crystal  method  remark  upper-limit estimate of log10(k∞ / s⁻¹) at T = 200 °C  upper-limit estimate of log10(k∞ / s⁻¹) at T = 300 °C  upper-limit estimate of log10(k∞ / s⁻¹) at T = 400 °C
gas-phase reaction Bi(OH)3 → Bi(OH)2 + OH  a collision-limit estimate on CCSD(T)//PBE0-D3(BJ)  not checked against measurements  -18.1  -11.7  -7.3